Simulation summary

Hf$_2$P$_2$Ti$_3$ (space group C2/m) | r2SCAN meta-GGA | calculated band gap in the presence of spin-orbit coupling: 0.00 eV
BiLa$_6$Sb$_2$Se$_3$ (space group C2/m) | r2SCAN+rVV10 | calculated band gap in the presence of spin-orbit coupling: 0.00 eV
B$_2$N$_4$Sr$_3$ (space group Pm$\bar{3}$m) | HSE06 hybrid DFT | calculated band gap in the presence of spin-orbit coupling: 3.02 eV
AgLi$_2$Sn$_2$ (space group I4$_1$/amd) | r2SCAN meta-GGA | calculated band gap in the presence of spin-orbit coupling: 0.00 eV
Mn$_2$Pt$_5$Si (space group Pbam) | r2SCAN meta-GGA | calculated band gap in the presence of spin-orbit coupling: 0.00 eV
CaRu$_2$Sb$_3$ (space group Cmcm) | r2SCAN meta-GGA | calculated band gap in the presence of spin-orbit coupling: 0.00 eV
BiIn2MoO8 (space group Cmmm) | r2SCAN meta-GGA | calculated band gap in the presence of spin-orbit coupling: 0.00 eV
Heusler BiPd$_2$Y | HSE06 hybrid DFT | calculated band gap in the presence of spin-orbit coupling: 0.00 eV
AsGeTe$_3$ (space group P2$_1$/m) | r2SCAN+rVV10 | calculated band gap in the presence of spin-orbit coupling: 0.00 eV
Ir$_3$Si$_4$TiY$_2$ (space group P$\bar{4}$m2) | r2SCAN meta-GGA | calculated band gap in the presence of spin-orbit coupling: 0.00 eV
CaAg4Au4 (space group I4/mmm) | r2SCAN meta-GGA | calculated band gap in the presence of spin-orbit coupling: 0.00 eV
Ag$_2$AsSbSe$_4$ (space group Imma) | HSE06 hybrid DFT | calculated band gap in the presence of spin-orbit coupling: 0.00 eV
Ir$_2$NbSi (space group Cmcm) | r2SCAN meta-GGA | calculated band gap in the presence of spin-orbit coupling: 0.00 eV
AgF$_6$Tl$_2$ (space group P4$_2$/mnm) | HSE06 hybrid DFT | calculated band gap in the presence of spin-orbit coupling: 0.00 eV
La4BiTeS2 (space group Imma) | r2SCAN+rVV10 | calculated band gap in the presence of spin-orbit coupling: 0.00 eV
BiIn$_2$PdS$_6$ (space group P2$_1$/m) | r2SCAN+rVV10 | calculated band gap in the presence of spin-orbit coupling: 0.00 eV
Au$_2$Te$_3$Y (space group C2/m) | r2SCAN+rVV10 | calculated band gap in the presence of spin-orbit coupling: 0.00 eV
Al$_4$Ir$_3$Mn (space group Pmmm) | r2SCAN meta-GGA | calculated band gap in the presence of spin-orbit coupling: 0.00 eV
AgSnSb (space group F-43m) | r2SCAN+rVV10 | calculated band gap in the presence of spin-orbit coupling: 0.00 eV
BiCaO$_3$ (space group R$\bar{3}$) | HSE06 hybrid DFT | calculated band gap in the presence of spin-orbit coupling: 0.00 eV
Cu$_2$HgS$_2$SnTe$_2$ (space group Fmm2) | r2SCAN+rVV10 | calculated band gap in the presence of spin-orbit coupling: 0.00 eV
AuMgPd$_6$ (space group P4/mmm) | r2SCAN meta-GGA | calculated band gap in the presence of spin-orbit coupling: 0.00 eV
InNi$_5$Sb (space group P4/mmm) | HSE06 hybrid DFT | calculated band gap in the presence of spin-orbit coupling: 0.00 eV
Au$_9$La$_3$Pd$_2$ (space group Immm) | r2SCAN meta-GGA | calculated band gap in the presence of spin-orbit coupling: 0.00 eV